Computed values

At the TASK level, substitutional Ga on an Hf site near the amorphous HfO2/amorphous InGa3Zn2O8 interface (0.8 Å from interface 2 in a-HfO2, coordinated by 6 O) (remark: one site in one model; a metastable level in HSE06; involves a charge at which the stack's own anions bond to each other; the same calculation in HSE06 missed its lab check) shows a (+1/0) charge transition level above the VBM of amorphous InGa3Zn2O8 of 0.43 eV. According to HISS, Mg on Ga's site near the interface of amorphous Al2O3 on amorphous InGa3Zn2O8 (0.3 Å into the amorphous InGa3Zn2O8 from interface 1, at a site bonded to 4 O) (remark: one site in one model; the same calculation in HSE06 missed its lab check) has a (0/-1) charge transition level above the VBM of amorphous InGa3Zn2O8 of 1.69 eV.